DFT results

binary-encounter-Bethe (BEB) theory on Hartree-Fock orbitals with an ωB97M-V threshold run on gaseous AlH2, name: aluminium dihydride (remark: not checked against measurements) finished: peak total electron-impact ionisation cross-section = 4.87 Å², incident electron energy at maximum ionization cross section = 48 eV
DD-r²SCAN run on IGZO (P2/m, monoclinic), complex of a vacant indium site and tin substituting for indium, with its cations ordered, in its lowest form at each charge (remark: not checked against measurements) finished: algebraically smallest eigenvalue of Pij, the elastic dipole tensor, in the -2 charge state with EF at the valence-band edge (positive if the crystal expands) = -4.3 eV, intermediate principal value of the elastic dipole tensor (positive = expansive) for charge state -2, Fermi level at the VBM = -1.8 eV, highest principal component of the elastic dipole tensor, P_max (charge state -2, Fermi level at the valence band maximum, positive for expansion of the host) = 0.2 eV
optB88-vdW//rev-vdW-DF2 run on AlH2Cp adsorbed on Al/Sc-terminated Al3Sc(111) (remark: the same calculation in rev-vdW-DF2 missed its lab check; some starts fell apart, so it may be short-lived) finished: formation energy (against AlH2Cp(g)) = -1.77 eV, formation energy referenced to solid Al and gas-phase CH4 and H2 = 4.64 eV
r²SCAN molecular dynamics run on rearranged form of amorphous SiO2 with F, one impact of a neutral 5 eV Cl atom, incident along the normal, aimed at a point 0.1 Å from the highest Si atom, on a line that passes 0.89 Å from F 0.8 Å above the top and 0.10 Å from Si 0.4 Å below the top, slab at 0 K (remark: one trajectory, not a mean; a learned potential made the glass) finished: final kinetic energy Ek of the atoms left behind after a 289 fs simulation = 1.50 eV, ΔE_pot at end of run (289 fs) = 1.92 eV, accumulated damping loss E_damp to the surrounding solid at the last time step (t = 289 fs) = 0.77 eV